First-principles data

1. PtNiGeSi in Pmm2: PBEsol D(E) averaged from about 0.2 eV below to about 0.2 eV above EF 0.235 states/eV per atom, average band velocity magnitude at EF 6.401 10⁵ m/s, isotropic shear modulus μ (Hill approximation) 58.74 GPa, Young's modulus E in the Hill approximation 158.2 GPa, ν_VRH 0.346, isotropic aggregate VP 4.822 km s⁻¹